Computed values

rev-vdW-DF2 gives surface-bound SiBr3 on (10-11)-oriented hexagonal MoSi2 with silicon termination (remark: this method missed its lab check; the surface itself rearranges) a formation energy relative to HBr(g), SiH4(g) and H2(g) of -3.18 eV.
ωB97X-D3(BJ) predicts that the gas-phase reaction HfCp2Cl2 + Si(NH2)4 → Hf(NHSi(NH2)3)CpCl2 + CpH (second reactant: a molecular model of an amino group; surface modeled: silicon nitride) has a H-C distance (new bond, second product) of 1.11 Å and a Mayer bond order of the new H-C bond in the second product of 0.92.
r²SCAN+rVV10//rev-vdW-DF2 predicts that an adlayer of atomic Zn on Rh(111) (1.01 nm² cell) (remark: not checked against measurements; the slab's lower magnetic state isn't used) has an adsorption energy per adsorbate averaged over the adlayer, 1.0 per square nanometre, negative if bound of -2.13 eV, an adsorption energy per adsorbate averaged over the adlayer, 15.9 per square nanometre, negative if bound of -2.58 eV and an adsorption energy per adsorbate averaged over the adlayer, 18.9 per square nanometre, negative if bound of -2.26 eV.
r²SCAN+SOC + Boltzmann transport with a constant mean free path gives Rh3Ga5 [P-1] (r2SCAN structure, axes a < b < c) (remark: the same calculation in r2SCAN missed its lab check) an apparent carrier density 1/(e·abs(⟨R_H⟩)) at 295 K of 5.53 ×10²² cm⁻³ and a μ_H(295 K) per nm of mean free path of 0.237 cm²/Vs.
optB88-vdW//r²SCAN+rVV10 predicts that the reaction ZrCp(NMe2)3 → ZrC11H23N3* (in which the surface's N-Si bond parts; ZrCp(NMe2)3 = (cyclopentadienyl)tris(dimethylamido)zirconium) on amorphous Si3N4 film surface with NH2 and NH site densities of 4.3 and 4.3 nm⁻², respectively (1.16 nm² cell) (remark: r2SCAN+rVV10 missed its lab check on barriers; its edge-sharing tetrahedra may be unusually reactive; one patch of a glass that a learned potential made; the slab has a lower form) has an activation energy E_a referenced to the adsorbed state of 1.65 eV and an E_TS relative to the separated reactants of 0.35 eV.
HSE06//r²SCAN+rVV10 predicts that the reconstructed clean β-Ga2O3(010) surface after adsorption of 7.3 HBr molecules per nm² (1.37 nm² cell) (remark: a rebuilt layer, which a real surface needn't reach) has an E_VBM − E_vac for the upper half of the slab of -7.99 eV and a LUMO level of the upper half of the slab relative to vacuum of -4.16 eV.
PBEsol (partly with r²SCAN force constants) + T-matrix and Boltzmann transport gives Ga on In's site in bixbyite In2O3 [Ia-3] (S6-symmetric In site, charge +2, no free-carrier scattering, 1e20 defects/cm³) (remark: the same calculation in r2SCAN missed its lab check on dopants that give free carriers; the defect's scattering is probably a little low; rough, as an atom is too loosely held to be harmonic) a LTC at room temperature with the defect modelled solely by changes in interatomic force constants of 8.78 W/(m K).
r²SCAN+rVV10//rev-vdW-DF2 gives Al(CH3CH(CH2)CH3)3 adsorbed on Al-terminated θ-CuAl2(001) precovered with 1.1 acac per nm² (1.83 nm² cell, acac: acetylacetonate) (remark: the same calculation in rev-vdW-DF2 missed its lab check on clean surfaces; the surface itself rearranges) an E_ads (negative if bound) of -1.65 eV.
optB88-vdW//r²SCAN+rVV10 gives the reaction O-H* + RuCpEt(CO)2 → O-Ru(C5H5)(CO)2* + C2H6 (RuCpEt(CO)2 = dicarbonyl(cyclopentadienyl)(ethyl)ruthenium) on TiN(111), with a full layer of O in the places of the next N, and H on one O in three (0.93 nm² cell) (remark: r2SCAN+rVV10 missed its lab check on barriers) an activation energy E_a referenced to the adsorbed state of 2.34 eV and an E_TS relative to the separated reactants of 1.32 eV.
DFT-r2SCAN gives Ta at the Σ11 (113)[1-10] symmetric tilt grain boundary in fcc Cu (1.18 solute atoms per nm²) (remark: this method missed its lab check) an impurity segregation energy at its preferred segregation site, relative to its preferred site in bulk copper (negative if bound) of -0.29 eV.
binary-encounter-Bethe (BEB) theory on Hartree-Fock orbitals with an ωB97M-V threshold predicts that gaseous (CH2SiCl2)2 (name: 1,1,3,3-tetrachloro-1,3-disilacyclobutane) has a maximum of the total ionization cross section σ_ion(E) for electron collisions of 21.6 Å².
r²SCAN+rVV10 predicts that PbTiO3 (perovskite) ((001) film at -1% biaxial strain, space group P4mm) (remark: not checked against measurements; functionals give different space groups) has a strain energy E_strain relative to the zero-stress cell of 23.5 meV per formula unit and a mean biaxial stress (negative if compressive) of 3.5 GPa.